r²SCAN predicts that an In atom (bonded to 6 O and 1 H; to 6 O without the defect; 2.06 Å from the defect) at an O vacancy holding one H (charge +1; as H on metal; the missing O was bonded to 3 In and 1 Ga; nearest metals In at 2.3 Å, In at 2.4 Å, Ga at 2.4 Å, In at 2.5 Å and Ga at 2.8 Å) in amorphous In-Ga-Zn oxide (In:Ga:Zn = 2:3:1) (remark: not checked against measurements; a learned potential made the glass; without the cell's charged background, about 0.2 eV higher per unit of positive charge; with the core hole its sign may differ) has an initial-state ΔBE(In 1s) vs. the In mean in the defect-free film of 0.26 eV and an initial-state ΔBE(In 1s) vs. the same atom without the defect of 0.17 eV.

r2SCAN with HSE06 band edges predicts that interstitial Co in Zn2SnO4 [P4122] (remark: a lower state may be missing; a charge may not be stable; an unsure finite-size correction; the carriers may be the host's own; the guest may have taken a host atom's site; such peaks were too low in GaN) has a vertical emission energy for radiative electron capture by the +4 state of 2.54 eV.